Calculated properties

[PBE] B11 ZrAg: electronic density of states near the Fermi level (within about 0.2 eV) = 0.579 states/eV per atom, average band velocity magnitude at E_F = 4.819 10⁵ m/s, ħω_p (directional average) = 4.431 eV, in-plane Drude plasma frequency = 4.541 eV, Drude plasma energy ħω_p along the c axis = 4.202 eV, directionally averaged resistivity–mean free path product = 13.21 10⁻¹⁶ Ω m²
[r²SCAN+SOC] lutetium monotelluride in F4̄3m: electronic density of states near the Fermi level (within about 0.2 eV) = 0.534 states/eV per atom, average band velocity magnitude at E_F = 5.573 10⁵ m/s
[optB86b-vdW] epsilon-ditungsten carbide, -0.75% biaxial strain in the (0001) plane: electronic density of states near the Fermi level (within about 0.2 eV) = 0.590 states/eV per atom, ΔE vs. the undeformed cell = 2.307 meV/atom, half-trace of the in-plane stress tensor (compression negative) = -3.862 GPa
[r2SCAN] HfVN2 in P4/mmm, -3.6% uniaxial strain along [100] (remark: not the ground state): electronic density of states near the Fermi level (within about 0.2 eV) = 0.363 states/eV per atom, average band velocity magnitude at E_F = 4.482 10⁵ m/s, spin polarization ratio near the Fermi energy = 46.80 %, maximum site-projected spin moment = 1.867 Bohr magnetons
[PBE] BeAl in P6̄m2, at 2 GPa: electronic density of states near the Fermi level (within about 0.2 eV) = 0.395 states/eV per atom, average band velocity magnitude at E_F = 11.49 10⁵ m/s
[r²SCAN+rVV10] bcc iron: electronic density of states near the Fermi level (within about 0.2 eV) = 0.723 states/eV per atom, average band velocity magnitude at E_F = 4.518 10⁵ m/s, spin polarization ratio near the Fermi energy = -65.96 %, G_VRH = 71.13 GPa, Hill Young's modulus E_H = 188.2 GPa, second-order elastic constant C11 = 229.8 GPa [lab value: shear modulus 81 GPa (bcc), Young's modulus 200 GPa (α), C11 237 GPa (bcc, 250 K)]
[PBEsol] La2FeAlO6 in P4/mmm: electronic density of states near the Fermi level (within about 0.2 eV) = 0.257 states/eV per atom, spin polarization ratio near the Fermi energy = -57.51 %, maximum site-projected spin moment = 2.069 Bohr magnetons
[LDA] ReVS₃Te in P3m1: electronic density of states near the Fermi level (within about 0.2 eV) = 0.715 states/eV per atom
[optB86b-vdW] BaAl₄ in I4/mmm, at 4 GPa: electronic density of states near the Fermi level (within about 0.2 eV) = 0.257 states/eV per atom
[PBEsol] Pb₂TiNbO₆ in P4/mmm: electronic density of states near the Fermi level (within about 0.2 eV) = 0.242 states/eV per atom, spin polarization ratio near the Fermi energy = 2.28 %
[r2SCAN] orthorhombic copper germanium selenide, +1% biaxial strain in the (001) plane, other dimensions held: electronic density of states near the Fermi level (within about 0.2 eV) = 0.139 states/eV per atom
[MS2] NbAg in P4/nmm, +1% biaxial strain in the (001) plane: electronic density of states near the Fermi level (within about 0.2 eV) = 0.751 states/eV per atom, average band velocity magnitude at E_F = 4.087 10⁵ m/s